{"formula": "LiZn₂AlS₄ (lithium zinc aluminum sulfide)", "sg": "I-42m", "xc": "PBEsol", "second-order elastic constant C13 [GPa]": 52.98, "second-order elastic constant C33 [GPa]": 85.91, "second-order elastic constant C44 [GPa]": 39.83, "VRH Poisson's ratio": 0.307, "longitudinal sound velocity v_l (polycrystalline) [km/s]": 5.642, "transverse wave speed c_T in a polycrystalline solid [km/s]": 2.978}
{"formula": "intermetallic AgNiZn₂", "sg": "P4/mmm", "xc": "PBEsol", "second-order elastic constant C13 [GPa]": 134.6, "second-order elastic constant C33 [GPa]": 158.5, "second-order elastic constant C44 [GPa]": 81.15, "Drude plasma energy ħω_p averaged over directions [eV]": 7.209, "ħω_p,ab [eV]": 6.635, "Drude ħω_p (c-axis component) [eV]": 8.240}
{"formula": "intermetallic AuPd₂Zn", "sg": "I4/mmm", "xc": "PBEsol", "second-order elastic constant C13 [GPa]": 168.2, "second-order elastic constant C33 [GPa]": 203.8, "second-order elastic constant C44 [GPa]": 79.01, "Drude plasma energy ħω_p averaged over directions [eV]": 6.078, "ħω_p,ab [eV]": 5.546, "Drude ħω_p (c-axis component) [eV]": 7.023}
{"formula": "intermetallic ScPd₂Cu", "sg": "P4/mmm", "xc": "PBEsol", "second-order elastic constant C13 [GPa]": 123.8, "second-order elastic constant C33 [GPa]": 224.4, "second-order elastic constant C44 [GPa]": 67.31, "VRH Poisson's ratio": 0.321, "longitudinal sound velocity v_l (polycrystalline) [km/s]": 5.163, "transverse wave speed c_T in a polycrystalline solid [km/s]": 2.650}
{"formula": "CsMg₄As₃ (cesium magnesium arsenide)", "sg": "P4/mmm", "xc": "PBEsol", "second-order elastic constant C13 [GPa]": 11.20, "second-order elastic constant C33 [GPa]": 39.95, "second-order elastic constant C44 [GPa]": 11.34, "VRH Poisson's ratio": 0.226, "longitudinal sound velocity v_l (polycrystalline) [km/s]": 3.892, "transverse wave speed c_T in a polycrystalline solid [km/s]": 2.317}
{"formula": "Os₄Si₃Ge", "sg": "R3", "xc": "HSE06", "second-order elastic constant C13 [GPa]": 126.9, "second-order elastic constant C33 [GPa]": 455.4, "second-order elastic constant C44 [GPa]": 89.42, "VRH Poisson's ratio": 0.314, "longitudinal sound velocity v_l (polycrystalline) [km/s]": 5.169, "transverse wave speed c_T in a polycrystalline solid [km/s]": 2.691}
{"formula": "Li₂PbGeSe₄", "sg": "I-42m", "xc": "rev-vdW-DF2", "second-order elastic constant C13 [GPa]": 28.74, "second-order elastic constant C33 [GPa]": 40.49, "second-order elastic constant C44 [GPa]": 18.65, "VRH Poisson's ratio": 0.305, "longitudinal sound velocity v_l (polycrystalline) [km/s]": 3.386, "transverse wave speed c_T in a polycrystalline solid [km/s]": 1.793}
{"formula": "CaAgIn2", "sg": "R3m", "xc": "PBEsol", "second-order elastic constant C13 [GPa]": 32.00, "second-order elastic constant C33 [GPa]": 44.45, "second-order elastic constant C44 [GPa]": 20.20, "Drude plasma energy ħω_p averaged over directions [eV]": 5.263, "ħω_p,ab [eV]": 5.516, "Drude ħω_p (c-axis component) [eV]": 4.716}
{"formula": "Cd4SSe2Te", "sg": "P-4m2", "xc": "PBEsol+D3(BJ)-ATM", "second-order elastic constant C13 [GPa]": 49.80, "second-order elastic constant C33 [GPa]": 63.29, "second-order elastic constant C44 [GPa]": 20.72, "VRH Poisson's ratio": 0.380, "longitudinal sound velocity v_l (polycrystalline) [km/s]": 3.616, "transverse wave speed c_T in a polycrystalline solid [km/s]": 1.594}
{"formula": "IrAu3", "sg": "I4/mmm", "xc": "PBEsol", "second-order elastic constant C13 [GPa]": 204.3, "second-order elastic constant C33 [GPa]": 245.1, "second-order elastic constant C44 [GPa]": 73.81, "Drude plasma energy ħω_p averaged over directions [eV]": 4.496, "ħω_p,ab [eV]": 4.675, "Drude ħω_p (c-axis component) [eV]": 4.115}
{"formula": "CaSiN2", "sg": "I-42d", "xc": "PBEsol", "second-order elastic constant C13 [GPa]": 109.5, "second-order elastic constant C33 [GPa]": 133.4, "second-order elastic constant C44 [GPa]": 110.4, "VRH Poisson's ratio": 0.270, "longitudinal sound velocity v_l (polycrystalline) [km/s]": 8.567, "transverse wave speed c_T in a polycrystalline solid [km/s]": 4.811}
{"formula": "LiNiTe₂ (lithium nickel telluride)", "sg": "R-3m", "xc": "PBEsol", "second-order elastic constant C13 [GPa]": 35.43, "second-order elastic constant C33 [GPa]": 52.33, "second-order elastic constant C44 [GPa]": 20.65, "Drude plasma energy ħω_p averaged over directions [eV]": 4.904, "ħω_p,ab [eV]": 5.351, "Drude ħω_p (c-axis component) [eV]": 3.857}
{"formula": "BaMnAs (barium manganese arsenide)", "sg": "P4/nmm", "xc": "HSE06", "remark": "doubtful: it relaxed to a cell whose proportions differ from the given one's by over 8%", "second-order elastic constant C13 [GPa]": 9.89, "second-order elastic constant C33 [GPa]": 25.38, "second-order elastic constant C44 [GPa]": 6.83, "highest spin magnetic moment among all atomic sites [μ_B]": 4.393, "VRH Poisson's ratio": 0.238}
{"formula": "NbAg2Au", "sg": "I4/mmm", "xc": "PBEsol", "second-order elastic constant C13 [GPa]": 161.1, "second-order elastic constant C33 [GPa]": 176.1, "second-order elastic constant C44 [GPa]": 102.6, "VRH Poisson's ratio": 0.374, "longitudinal sound velocity v_l (polycrystalline) [km/s]": 4.276, "transverse wave speed c_T in a polycrystalline solid [km/s]": 1.917}
{"formula": "KBa2InBr6", "sg": "R3", "xc": "PBEsol", "second-order elastic constant C13 [GPa]": 12.52, "second-order elastic constant C33 [GPa]": 13.95, "second-order elastic constant C44 [GPa]": 4.66, "VRH Poisson's ratio": 0.385, "longitudinal sound velocity v_l (polycrystalline) [km/s]": 2.328, "transverse wave speed c_T in a polycrystalline solid [km/s]": 1.007}
{"formula": "Ba₂GaO₃Br", "sg": "P4/nmm", "xc": "PBEsol", "second-order elastic constant C13 [GPa]": 24.35, "second-order elastic constant C33 [GPa]": 30.86, "second-order elastic constant C44 [GPa]": 26.32, "VRH Poisson's ratio": 0.219, "longitudinal sound velocity v_l (polycrystalline) [km/s]": 3.647, "transverse wave speed c_T in a polycrystalline solid [km/s]": 2.188}
{"formula": "CsGaSbH", "sg": "P3m1", "xc": "LDA", "second-order elastic constant C13 [GPa]": 17.18, "second-order elastic constant C33 [GPa]": 36.90, "second-order elastic constant C44 [GPa]": 19.15, "VRH Poisson's ratio": 0.251, "longitudinal sound velocity v_l (polycrystalline) [km/s]": 3.300, "transverse wave speed c_T in a polycrystalline solid [km/s]": 1.904}
{"formula": "V2Tl", "sg": "I4/mmm", "xc": "PBEsol", "second-order elastic constant C13 [GPa]": 95.06, "second-order elastic constant C33 [GPa]": 208.4, "second-order elastic constant C44 [GPa]": 101.8, "VRH Poisson's ratio": 0.254, "longitudinal sound velocity v_l (polycrystalline) [km/s]": 4.932, "transverse wave speed c_T in a polycrystalline solid [km/s]": 2.833}
{"formula": "Ag₂HfI₆ (silver hafnium iodide)", "sg": "R-3", "xc": "rVV10", "second-order elastic constant C13 [GPa]": 11.77, "second-order elastic constant C33 [GPa]": 28.49, "second-order elastic constant C44 [GPa]": 7.15, "VRH Poisson's ratio": 0.324}
{"formula": "Cd₂Al₂Se₅ (cadmium aluminum selenide)", "sg": "P-3m1", "xc": "PBEsol+D3(BJ)", "second-order elastic constant C13 [GPa]": 28.99, "second-order elastic constant C33 [GPa]": 72.67, "second-order elastic constant C44 [GPa]": 15.47, "VRH Poisson's ratio": 0.326}
{"formula": "RbNa2TeF", "sg": "P4/mmm", "xc": "PBEsol", "second-order elastic constant C13 [GPa]": 7.23, "second-order elastic constant C33 [GPa]": 66.27, "second-order elastic constant C44 [GPa]": 8.55, "VRH Poisson's ratio": 0.269, "longitudinal sound velocity v_l (polycrystalline) [km/s]": 3.507, "transverse wave speed c_T in a polycrystalline solid [km/s]": 1.973}
{"formula": "MgY2Cu", "sg": "P4/mmm", "xc": "HSE06", "second-order elastic constant C13 [GPa]": 37.87, "second-order elastic constant C33 [GPa]": 64.70, "second-order elastic constant C44 [GPa]": 40.77, "VRH Poisson's ratio": 0.257, "longitudinal sound velocity v_l (polycrystalline) [km/s]": 4.510, "transverse wave speed c_T in a polycrystalline solid [km/s]": 2.580}
{"formula": "K₂NaNbSe₄ (potassium sodium niobium selenide)", "sg": "I-42m", "xc": "LDA", "second-order elastic constant C13 [GPa]": 9.88, "second-order elastic constant C33 [GPa]": 48.84, "second-order elastic constant C44 [GPa]": 0.98, "VRH Poisson's ratio": 0.394}
{"formula": "intermetallic Co₅Li", "sg": "P4/mmm", "xc": "PBEsol", "second-order elastic constant C13 [GPa]": 95.02, "second-order elastic constant C33 [GPa]": 171.8, "second-order elastic constant C44 [GPa]": 89.99, "highest spin magnetic moment among all atomic sites [μ_B]": 1.683, "VRH Poisson's ratio": 0.276, "longitudinal sound velocity v_l (polycrystalline) [km/s]": 5.533}
{"formula": "RbSbTe₂", "sg": "R3m", "xc": "PBEsol", "second-order elastic constant C13 [GPa]": 19.06, "second-order elastic constant C33 [GPa]": 48.79, "second-order elastic constant C44 [GPa]": 17.14, "VRH Poisson's ratio": 0.275, "longitudinal sound velocity v_l (polycrystalline) [km/s]": 3.023, "transverse wave speed c_T in a polycrystalline solid [km/s]": 1.684}
{"formula": "Cu2ZnHfSe4", "sg": "I-4", "xc": "PBEsol", "second-order elastic constant C13 [GPa]": 62.86, "second-order elastic constant C33 [GPa]": 89.46, "second-order elastic constant C44 [GPa]": 18.52, "VRH Poisson's ratio": 0.395, "longitudinal sound velocity v_l (polycrystalline) [km/s]": 3.793, "transverse wave speed c_T in a polycrystalline solid [km/s]": 1.582}
{"formula": "CsLiI₂ (cesium lithium iodide)", "sg": "P4/nmm", "xc": "PBEsol", "second-order elastic constant C13 [GPa]": 3.49, "second-order elastic constant C33 [GPa]": 24.56, "second-order elastic constant C44 [GPa]": 2.83, "VRH Poisson's ratio": 0.364}
{"formula": "KGeP", "sg": "R3m", "xc": "LDA", "second-order elastic constant C13 [GPa]": 18.49, "second-order elastic constant C33 [GPa]": 79.57, "second-order elastic constant C44 [GPa]": 25.07, "VRH Poisson's ratio": 0.221, "longitudinal sound velocity v_l (polycrystalline) [km/s]": 4.979, "transverse wave speed c_T in a polycrystalline solid [km/s]": 2.978}
{"formula": "Mg₃Be₃Se₄Te₂", "sg": "P3m1", "xc": "PBEsol", "second-order elastic constant C13 [GPa]": 32.33, "second-order elastic constant C33 [GPa]": 115.6, "second-order elastic constant C44 [GPa]": 15.81, "VRH Poisson's ratio": 0.319, "longitudinal sound velocity v_l (polycrystalline) [km/s]": 4.523, "transverse wave speed c_T in a polycrystalline solid [km/s]": 2.331}
{"formula": "MnCo₂FeN (manganese cobalt iron nitride)", "sg": "P4/mmm", "xc": "PBEsol", "second-order elastic constant C13 [GPa]": 131.0, "second-order elastic constant C33 [GPa]": 478.8, "second-order elastic constant C44 [GPa]": 105.8, "highest spin magnetic moment among all atomic sites [μ_B]": 3.022, "VRH Poisson's ratio": 0.278, "longitudinal sound velocity v_l (polycrystalline) [km/s]": 7.118}
{"formula": "Sr₄SnS₅ (strontium tin sulfide)", "sg": "R-3m", "xc": "PBEsol", "second-order elastic constant C13 [GPa]": 39.34, "second-order elastic constant C33 [GPa]": 87.40, "second-order elastic constant C44 [GPa]": 44.12, "VRH Poisson's ratio": 0.248, "longitudinal sound velocity v_l (polycrystalline) [km/s]": 4.976, "transverse wave speed c_T in a polycrystalline solid [km/s]": 2.879}
{"formula": "GaAl4P5", "sg": "I-4m2", "xc": "PBEsol", "second-order elastic constant C13 [GPa]": 65.15, "second-order elastic constant C33 [GPa]": 129.0, "second-order elastic constant C44 [GPa]": 60.57, "VRH Poisson's ratio": 0.270, "Vickers hardness predicted by an empirical model [GPa]": 7.093, "longitudinal sound velocity v_l (polycrystalline) [km/s]": 7.423}